First-principles data

Crystal; Symmetry; Theory; Result
Be₂W₂C₃; P6₃/mmc; HSE06; heat of formation -0.22 eV atom⁻¹
Sn₃ZrO₈; P2/m; DD-r²SCANH with spin-orbit coupling; offset of the lowest direct gap above the band gap computed with DD-r²SCANH 0.00 eV
PtRaH₃; I4/mmm; r²SCAN+rVV10; net magnetization 0.00 μB/atom
Be₄Cu₃Pt; I4/mmm; r²SCAN; bulk modulus K 168 GPa